DFT results

According to BEEF-vdW, monoclinic Pd6MnNiS8 (P2/m) (remark: doubtful: it includes the strain energy of another functional's geometry) has an energy of mixing from Pd3NiS4 and Pd3MnS4 in the P42/m structure of -2.062 meV/atom.